DFT results

Al8SbAs7 (F-43m), P on Al's site, an ordered alloy, on the 16e site with 3 As + 1 Sb neighbours at a mean 2.49 Å
functional: r2SCAN
P–As nearest-neighbour bond length for charge 0: 2.46 Å
magnitude of the P displacement from its lattice site for defect charge 0: 0.09 Å